We ran PBEsol ΔSCF on r2SCAN geometries on an O_S-V_S pair in 2H-molybdenum disulphide (space group P6₃/mmc, hexagonal) (2H polytype, at the measured lattice, charge 0, atom: Mo with 1 O at 2.04 Å and 4 S at 2.39 to 2.40 Å, 2.0 Å from the defect) (remark: such values missed their lab check, which had only other elements; less sure, as charge may have moved towards the hole) and found that its Mo 3d core-level shift (CLS) referenced to the ideal bulk crystal is 0.07 eV.